r2SCAN+rVV10 run on fluorinated wurtzite ZnO(10-10), with 11.9 F per nm², ligand transfer F* + Si(CH3)3(OCH3) → OCH3* + SiF(CH3)3, which hands OCH3 to a top Zn atom (originally bonded to 4 F and 1 O), 1.34 nm² cell (remark: the surface is metastable, as it has a lower form) finished: new oxygen–zinc bond length in the product = 1.93 Å